DFT results

## Ru2CoNi (space group No. 187), (11-20)-oriented surface, 5.2 Å film
r2SCAN meta-GGA results
density of electronic states g(E) within roughly 0.2 eV on either side of the Fermi level: 1.383 states/eV per atom
degree of spin polarisation around EF: 3.40 %
largest on-site spin moment: 2.019 μB

## TaW6 (space group No. 139), (1 0 0)-oriented surface, 4.8 Å film
HSE06 hybrid DFT results
density of electronic states g(E) within roughly 0.2 eV on either side of the Fermi level: 0.834 states/eV per atom

## Ni3CuAl3 (space group R3m), (11-20) surface, 5.3 Å film
DFT-LDA results
density of electronic states g(E) within roughly 0.2 eV on either side of the Fermi level: 1.066 states/eV per atom
degree of spin polarisation around EF: -37.34 %
largest on-site spin moment: 0.596 μB

## Ni6Zn2Ge, (10-10) slab, about 12 Å thick (on the ordered crystal's own axes)
r2SCAN meta-GGA results
density of electronic states g(E) within roughly 0.2 eV on either side of the Fermi level: 0.791 states/eV per atom

## La2RhAl4Ge2 (space group I4/mmm)
DFT (PBEsol) results
density of electronic states g(E) within roughly 0.2 eV on either side of the Fermi level: 0.475 states/eV per atom
Voigt–Reuss–Hill shear modulus: 55.62 GPa
VRH Young's modulus: 137.5 GPa
elastic tensor component C11: 168.0 GPa
elastic tensor component C12: 50.43 GPa
elastic tensor component C13: 40.46 GPa

## RbNaHgF6 (space group P312)
vdW-DF3-opt1 results
remark: doubtful: the cell's symmetry or starting geometry may have kept it from a lower structure
density of electronic states g(E) within roughly 0.2 eV on either side of the Fermi level: 1.217 states/eV per atom

## Sc2In2S (space group No. 166), (11-20)-oriented surface, 3.5 Å film
HSE06 hybrid DFT results
density of electronic states g(E) within roughly 0.2 eV on either side of the Fermi level: 0.897 states/eV per atom

## TaRhAl2 (space group No. 123), (1 1 0)-oriented surface, 12.4 Å film
SOGGA results
remark: doubtful
density of electronic states g(E) within roughly 0.2 eV on either side of the Fermi level: 0.495 states/eV per atom

## ZrTaCSn (space group No. 164), (10-10)-oriented surface, 11.4 Å film
r2SCAN+D3(BJ) results
density of electronic states g(E) within roughly 0.2 eV on either side of the Fermi level: 0.583 states/eV per atom

## B2 VRu (space group No. 221), (1 1 0)-oriented surface, 8.4 Å film
DFT (PBEsol) results
density of electronic states g(E) within roughly 0.2 eV on either side of the Fermi level: 1.071 states/eV per atom

## SrMgZn (space group P4/nmm)
DFT-LDA results
density of electronic states g(E) within roughly 0.2 eV on either side of the Fermi level: 0.709 states/eV per atom

## TaMn2B4 (space group No. 71), (0 1 0)-oriented surface, 7.8 Å film
HSE06 hybrid DFT results
density of electronic states g(E) within roughly 0.2 eV on either side of the Fermi level: 0.246 states/eV per atom
degree of spin polarisation around EF: 1.98 %
largest on-site spin moment: 3.474 μB

## Ti2Sn (space group P63/mmc), (10-10) surface, 8.1 Å film
DFT (PBEsol) results
remark: doubtful
density of electronic states g(E) within roughly 0.2 eV on either side of the Fermi level: 1.229 states/eV per atom

## VCu2 (space group I4/mmm), (101) surface, 9.8 Å film
MS-PBEl results
density of electronic states g(E) within roughly 0.2 eV on either side of the Fermi level: 0.904 states/eV per atom

## HfPdCu (space group No. 123), (1 1 0)-oriented surface, 7.1 Å film
DFT (PBEsol) results
density of electronic states g(E) within roughly 0.2 eV on either side of the Fermi level: 0.641 states/eV per atom

## V4W5 (space group No. 12)
optB88-vdW results
density of electronic states g(E) within roughly 0.2 eV on either side of the Fermi level: 0.664 states/eV per atom